DFT results

compound	system	method	remark	result
GeMe4 adsorbed on α-cristobalite SiO2(101) with 4.9 single silanols per nm²	coverage 0.61 per nm², intact	r2SCAN+rVV10	-	adsorbate net charge from Bader analysis 0.03 e; adsorption-induced change in vacuum level, ΔE_vac -0.12 eV
SiH3(NiPr2)/(2×2)-O/Ru(0001) with a quarter monolayer of hcp-site O	adsorbed without dissociation, 0.99/nm²	r2SCAN+rVV10	at best metastable, as a reacted form is lower in r2SCAN+rVV10	adsorbate net charge from Bader analysis 0.16 e; adsorbate-induced work-function shift, Δφ -1.05 eV
Si(nPr)Cl3 adsorbed on bare β-Mo2N(001)	adsorbed without dissociation, 0.69/nm²	r2SCAN+rVV10	the surface is metastable, as it has a lower form; at best metastable, as a reacted form is lower in r2SCAN+rVV10; a bond of the surface opens	adsorbate net charge from Bader analysis 0.03 e; adsorbate-induced work-function shift, Δφ -0.06 eV
MoF2 on Mo(110) with 6.2 preadsorbed I atoms per nm²	simulation cell of 1.12 nm² in the surface plane	rev-vdW-DF2	-	q_ads (Bader) -0.39 e; ΔWF on adsorption 0.50 eV; highest harmonic wavenumber of the adsorbate 542 cm⁻¹
COH adsorbed on CoAl(110) exposing both Al and Co atoms	-	rev-vdW-DF2	-	q_ads (Bader) -0.65 e; work function change upon adsorption at one adsorbate per 0.91 nm² -0.32 eV; highest harmonic wavenumber of the adsorbate 3518 cm⁻¹
Ta(NtBu)(NEt2)3 adsorbed on bare Ir(111)	adsorbed without dissociation, 0.63/nm²	r2SCAN+rVV10	-	adsorbate net charge from Bader analysis 0.29 e; adsorbate-induced work-function shift, Δφ -1.98 eV
SiHCl* on mixed Ru/Si-terminated RuSi(110) (CsCl structure)	-	rev-vdW-DF2	-	q_ads (Bader) 0.19 e; work function change upon adsorption at one adsorbate per 0.97 nm² 0.28 eV; highest harmonic wavenumber of the adsorbate 2088 cm⁻¹
HfI4 adsorbed at the bare (001) face of monoclinic WO3	adsorbed without dissociation, 0.92/nm²	r2SCAN+rVV10	-	adsorbate net charge from Bader analysis 0.24 e; adsorption-induced change in vacuum level, ΔE_vac 0.22 eV
TiF adsorbed on TiN(100) exposing both N and Ti atoms	-	rev-vdW-DF2	-	q_ads (Bader) 0.59 e; work function change upon adsorption at one adsorbate per 1.07 nm² 0.93 eV; highest harmonic wavenumber of the adsorbate 655 cm⁻¹
AlH(hfac) adsorbed on Rh(111)	hfac: hexafluoroacetylacetonate	rev-vdW-DF2	-	q_ads (Bader) 0.17 e; work function change upon adsorption at one adsorbate per 1.57 nm² 0.06 eV; highest harmonic wavenumber of the adsorbate 3039 cm⁻¹
O2 on the hydroxylated (001) facet of monoclinic-phase HfO2 bearing 7.6 bridging OH nm⁻²	adsorbed without dissociation, 0.95/nm²	r2SCAN+rVV10	-	adsorbate net charge from Bader analysis -0.02 e; adsorption-induced change in vacuum level, ΔE_vac -0.10 eV; absolute net spin population of the adsorbate from Hirshfeld analysis 1.95 Bohr magnetons
SiH3(NEt2) adsorbed on bare NiSi(010), in the setting Pnma, whose b is the shortest axis	coverage 0.89 per nm², intact	r2SCAN+rVV10	the thin slab distorts; the surface is metastable, as it has a lower form	adsorbate net charge from Bader analysis -0.23 e; adsorbate-induced work-function shift, Δφ -1.19 eV
trisilylamine adsorbed on bare Si(100), with buckled dimers (p(2×2))	adsorbed without dissociation, 0.85/nm²	r2SCAN+rVV10	at best metastable, as a reacted form is lower in r2SCAN+rVV10	adsorbate net charge from Bader analysis -0.16 e; adsorption-induced change in vacuum level, ΔE_vac -0.93 eV
atomic H adsorbed on hydroxylated α-Al2O3(0001), with 5.1 terminal OH and 5.1 bridging OH per nm²	adsorbate density 0.73 nm^-2	r2SCAN+rVV10	-	adsorbate net charge from Bader analysis -0.06 e; adsorption-induced change in vacuum level, ΔE_vac -0.08 eV; absolute net spin population of the adsorbate from Hirshfeld analysis 0.52 Bohr magnetons